{"formula": "SiO2", "case": "recoil event initiated on the oxygen sublattice, α-quartz phase, one run, 42.8 eV primary knock-on atom with 2 bonds to Si, 180 atoms, T = 0 K, initial velocity along [-0.37 -0.63 1 -0.83] at 23° to one of its bond vectors, aimed 0.6 Å off the Si atom 1.5 Å ahead", "xc": "r2SCAN molecular dynamics", "final number of oxygen vacancies (V_O)": 1, "final number of silicon vacancies (V_Si)": 0.00, "final N_int + N_off-site + N_antisite": 2, "number of same-species replacements": 0.00, "distance between the initial and final positions of the primary knock-on atom (PKA) [Å]": 3.8}